DFT results

Q: What does r²SCAN ΔSCF on r²SCAN+rVV10 geometries give for a surface Ru atom (bonded to 6 Al and 4 Ru, and to P of the adsorbate; 0.1 Å above the adsorbate-free surface's top heavy atom) beside intact adsorbed PH3 on clean RuAl(110) surface (coverage 1.00 per nm²) (remark: its lab check passed, but had no case like this; at best metastable, as a reacted form is lower)?
A: The Ru 3d5/2 core-level shift with respect to the substrate line is 0.28 eV, the ΔBE_initial(Ru 3d5/2) vs. substrate peak is 0.25 eV and the relaxation contribution to the Ru 3d5/2 chemical shift with respect to the substrate peak is 0.03 eV.